Formula	Space group	System	Functional	Result
orthorhombic V5Cr (100) surface	Cmmm	slab thickness = 4.1 Å	PET-OMat-S (machine-learned potential)	γ_surf 2.50 J m⁻²
monoclinic NbV3Mo2Al2	C2	-	DFT (r2SCAN)	theoretical density 6.903 g/cm3; mean NN distance 2.514 Å; a 6.932 Å; b-axis lattice constant 6.968 Å; c 4.897 Å; conventional unit cell angle β 90.76 degrees
tetragonal Zr4CoPd	P4/mcc	-	EAM (force field)	lowest optical phonon frequency at Γ (imaginary shown as negative) 73.76 1/cm
trigonal NbCoP	P31m	neutral P vacancy (V_P) (9-fold site), relative to the pure elements, supercell of 27 atoms	MACE-MPA-0 (machine-learned potential)	E_form 3.01 eV
BaPbCr2O8	I-4	-	DD-RSH-CAM	calculated VBM–CBM gap 4.78 eV
Sr2YSbO6	R-3	(11-20) surface, 8.8 Å film	DFT (r2SCAN)	γ_surf 1.30 J m⁻²
LaFeF6	Fm-3m	(001) surface, 12.8 Å film	HSE12	E_vac − E_VBM 9.74 eV
orthorhombic UMoC2	Pnma	-	LDA+SOC	DOS near E_F (about ±0.4 eV) 0.995 states/eV per atom
triclinic Ti5TaC5	P-1	neutral Ti vacancy (V_Ti) (site 2 of 3), relative to the pure elements, supercell of 33 atoms	MACE-MPA-0 (machine-learned potential)	E_form 6.21 eV
Sc2AsSb	P4/mmm	(110) surface, 8.4 Å film	DFT (r2SCAN)	E_vac − E_F 4.13 eV
tetragonal Ru3CoAl4 (100) surface	I4/mmm	slab thickness = 10.4 Å	DFT (r2SCAN)	mean NN distance 2.520 Å; slab thickness between the outermost nuclei 8.328 Å; minimum nearest-neighbour distance 2.466 Å
ε-vanadyl phosphate	Cc	substitutional Ge impurity at the P site (Ge_P), sublattice concentration 1/4	B3LYP	calculated widest DOS gap near the Fermi level E_F 2.275 eV; calculated HOMO-LUMO gap 1.263 eV; M_tot per cell 1 μ_B; maximum local spin moment 0.363 μ_B